DFT results

We ran B3LYP-D4/C-PCM on the second transition state in the aqueous cleavage of the Sn-O bond of Sn(CH3)2(OH)-OSn(OH)2CH3 (a cluster model of a tin-oxo resist) by HF with H3O⁺ (3 further explicit waters, etchant at 1 mol/L, its parts already together, a path on which the metal first binds the new group; at this point: Sn-O forms and Sn-O breaks) and found that its Sn–O distance to the leaving group is 2.863 angstrom, its imaginary frequency magnitude is 35 cm^-1, its tin–oxygen separation along the forming bond is 2.389 angstrom and its bond angle between the attacking and departing groups is 144 °.
We ran B3LYP-D4/C-PCM on the intermediate in the aqueous cleavage of the Sn-O bond of Sn(OH)3-OSn(OH)2CH3 (a cluster model of a tin-oxo resist) by HF (3 further explicit waters, etchant at 1 mol/L, a path on which the metal first binds the new group; at this point: with the bond whole and a new group other than water on the metal) and found that its Sn–O distance to the leaving group is 2.198 angstrom, its new-bond length d(Sn–F) is 2.016 angstrom and its angle between the newly bound group and the leaving group at the reaction center is 171 °.
We ran B3LYP-D4/C-PCM on the reaction intermediate for Sn–O bond cleavage by F⁻ in Sn(OH)₃-OSn(OH)₃ (SnO₂ cluster model) in aqueous solution (4 further explicit waters, etchant at 1 mol/L, a path on which the metal first binds the new group; at this point: with the bond whole and a new group other than water on the metal) and found that its Sn–O distance to the leaving group is 2.123 angstrom, its new-bond length d(Sn–F) is 2.051 angstrom and its angle between the newly bound group and the leaving group at the reaction center is 84 °.
When the second transition state in the aqueous cleavage of the Sn-O bond of Sn(CH3)(OH)2-OSn(OH)2CH3 (a cluster model of a tin-oxo resist) by H2O2 (keeping its O-O bond) (3 further explicit waters, etchant at 1 mol/L, a path on which the metal first binds the new group; at this point: H transfer) is calculated with B3LYP-D4/C-PCM, the Sn–O distance to the leaving group is 2.065 angstrom and the imaginary frequency magnitude is 465 cm^-1.
We ran ωB97X-D3(BJ) on the gas-phase protolysis Sn(CH3)4 + HCOOH → Sn(HCOO)(CH3)3 + CH4 and found that its newly formed Sn–O bond distance in product 1 is 2.06 angstrom, its BO_Mayer(Sn–O) of the new bond in product 1 is 0.76, its q_Hirshfeld(Sn) in product 1 is 0.60 e, its length of the new hydrogen–carbon bond in the second reaction product is 1.10 angstrom and its Mayer bond order (MBO) of the newly formed H–C bond in the second product is 1.00.